Computed values

Q: What does r²SCAN give for Zr2Se3 (2-1-16) in R-3, rhombohedral?
A: The work function φ is 3.90 eV.

Task: estimate the r²SCAN result for Fe5Al2B (321) in I4/mcm, tetragonal.
Answer: work function φ 4.39 eV